When the formation of Mo(NH2)(CO)2* and CO* from Mo(NH2)(CO)3* on the Mo/N-terminated (001) facet of β-phase Mo2N is calculated with r2SCAN+rVV10//rev-vdW-DF2 (remark: this method puts whole depositions too far uphill; the surface itself rearranges), the reaction energy (each species adsorbed separately) is -0.81 eV.
When a Cl atom (in Cl3Hf; bonded to Hf; one of 3 alike) of the adsorbed product of the step O-H* + HfCl4 → O-HfCl3* + HCl on α-cristobalite SiO2(101) surface with 2.4 OSi(CH3)3 and 2.4 OH groups per nm² (adsorption density 0.61 nm⁻²) is calculated with r2SCAN+rVV10 (remark: one of several forms of this termination; the product may have lower forms), the bond length Cl-Hf is 2.30 Å and the height above the adsorbate-free surface's top heavy atom is -2.1 Å.
We ran r2SCAN+rVV10 on non-polar orthorhombic (Pbcn) Hf0.5Zr0.5O2 with Lu on 12.5% of the cation sites and Ta on 12.5% of the cation sites (stress-free, one quasi-random Hf12Zr12Lu4Ta4O64 cell) and found that its mean Bader charge of Lu is 2.23 e, its mean Bader charge of Hf is 2.73 e, its mean Bader charge of Zr is 2.70 e, its mean Bader charge of Ta is 3.05 e and its mean Bader charge of O is -1.35 e.
We ran r2SCAN+rVV10 on GaN (wurtzite), Si content 18.8% of cation sites, compensating cation vacancies 6.25% of cation sites (zero external stress, single Ga36Si9N48 SQS cell, concerted ferroelectric switching via layered hexagonal geometry) and found that its volume per cation site (at the transition state) is 21.19 Å³, its c/a ratio (at the transition state) is 1.450 and its theoretical band gap (at the transition state) is 2.03 eV.
When the gas-phase reaction Hf(N(CH3)2)3Cp + C6H5OH → Hf(OC6H5)(N(CH3)2)3 + CpH (second reactant: a molecular model of a phenolic hydroxyl; surface modeled: an oxidised carbon mask, or a resist) is calculated with transition-state theory with Eckart tunneling on r2SCAN-D4//ωB97X-D3(BJ) (remark: not checked against measurements), the log10 of the rate constant in cm³ molecule⁻¹ s⁻¹ (100 °C, high-pressure limit) is -20.4, the log10 of the rate constant in cm³ molecule⁻¹ s⁻¹ (200 °C, high-pressure limit) is -19.6, the log10 of the rate constant in cm³ molecule⁻¹ s⁻¹ (300 °C, high-pressure limit) is -19.0 and the log10 of the rate constant in cm³ molecule⁻¹ s⁻¹ (400 °C, high-pressure limit) is -18.6.
We ran optB88-vdW//rev-vdW-DF2 on a (103)-oriented ZrAl3 surface (space group I4/mmm) (outer planes as cut: Al/Al/Al/Al at depths of 0.0/0.4/0.8/1.2 Å, number 1 by rising energy of 2 such terminations, which differ deeper down, axes: 4.0 × 4.0 × 17.3 Å) (remark: not checked against measurements) and found that its work function is 4.46 eV. Experimentally, ZrAl3 (phase not stated) has a work function of 3.31 eV (1400 K, approximate).
We ran PBEsol on rescaled r2SCAN geometries on the B–vacancy complex in Cu (space group Fm-3m) (B with 12 Cu neighbors, incl. vacancy formation, μ_B from α-rhombohedral B) (remark: not checked against measurements) and found that its solution energy (without zero-point energy) is 1.76 eV.
We ran B3LYP-D4/C-PCM on transition state 1 in the aqueous-phase Si–O scission of the SiO2 model cluster Si(OH)3-OSi(OH)3 by NH3 (3 further explicit waters, etchant at 1 mol/L, associative path; at this point: Si-N forms) and found that its Si-O distance (bond to the leaving group) is 1.631 Å, its magnitude of the imaginary frequency is 187 cm-1, its Si-N distance (forming bond) is 2.399 Å and its angle between the forming bond and the bond to the leaving group is 81 degrees.
We ran ωB97M-V/C-PCM//B3LYP-D4 on the aqueous scission of the silicon–oxygen bond in Si(OH)3-OSiH3 (a molecular model for SiO2) by HF in the presence of H3O⁺ (3 additional explicit water molecules, 1 M preassociated etchant, associative pathway) (remark: this method missed its lab check) and found that its Gibbs energy of the reactant complex relative to the separated reactants (25 °C) is 28.6 kJ/mol, its Gibbs energy of the first transition state relative to the separated reactants (Si-F forms and H transfer, 25 °C) is 73.5 kJ/mol, its Gibbs energy of the first intermediate relative to the separated reactants (adduct, 25 °C) is 50.9 kJ/mol, its Gibbs energy of the second transition state relative to the separated reactants (H transfer, 25 °C) is 51.8 kJ/mol, its Gibbs energy of the second intermediate relative to the separated reactants (adduct, 25 °C) is 36.7 kJ/mol and its Gibbs energy of the third transition state relative to the separated reactants (Si-O breaks, 25 °C) is 38.4 kJ/mol.
We ran optB88-vdW//rev-vdW-DF2 on a (101)-oriented PtSi surface (space group Pnma) (outer planes as cut: Pt/Pt/Pt2/Si at depths of 0.0/0.1/1.6/1.8 Å, axes: 5.7 × 3.6 × 6.0 Å) (remark: not checked against measurements) and found that its surface energy (at mid-range chemical potentials) is 2.55 J/m².
When the gas-phase reaction VCp2 + H2O → VCp(OH) + CpH is calculated with transition-state theory on r2SCAN-D4//PBE0-D3(BJ) (remark: not checked against measurements; the saddle lies below the separated products; the barrier from the reactants' complex may be much higher), the log10 of the rate per molecule in s⁻¹ under 100 Pa of the co-reactant (200 °C) is -6.0, the log10 of the rate per molecule in s⁻¹ under 100 Pa of the co-reactant (300 °C) is -4.3 and the log10 of the rate per molecule in s⁻¹ under 100 Pa of the co-reactant (400 °C) is -3.0.
We ran B2GP-PLYP-D3(BJ)//ωB97X-D3(BJ) on the gas-phase electron-impact dissociative ionization e + NbO(NH2)3 → Nb(NH2)3⁺ + O + 2e (remark: not checked against measurements; a structure keeps a stray imaginary mode) and found that its thermochemical threshold energy at 0 K is 13.82 eV.
When the gas-phase dissociative electron attachment e⁻ + ZrHF3 → ZrHF2⁻ + F is calculated with B2GP-PLYP-D3(BJ)//ωB97X-D3(BJ) (remark: not checked against measurements), the thermochemical threshold energy at 0 K is 6.02 eV.
We ran r2SCAN-D4//ωB97X-D3(BJ) on the gas-phase ion-pair formation e⁻ + NiCl2(NCMe) → NiCl2⁻ + MeCN⁺ + e⁻ (NCMe: acetonitrile) (remark: not checked against measurements) and found that its thermochemical threshold energy at 0 K is 9.98 eV.
When an N DB (neighbors: 2 Ga, 1 Al) with H added, close to the interface between Al2O3 and Al0.25Ga0.75N(0001) (1.3 Å inside Al0.25Ga0.75N from interface 2, Al2O3/Al0.25Ga0.75N on the (000-1) N face) is calculated with hybrid DFT (HSE06) (remark: one site in one model; shallow levels aren't counted; a lower structure may be missing), the stable charge across the gap of Al0.25Ga0.75N is 0.00 e.
We ran PBE0-D3(BJ)//ωB97X-D3(BJ) on the gas-phase dissociative ionization e⁻ + NiOCl → NiCl⁺ + O + 2 e⁻ (remark: not checked against measurements) and found that its thermochemical threshold energy at 0 K is 12.56 eV.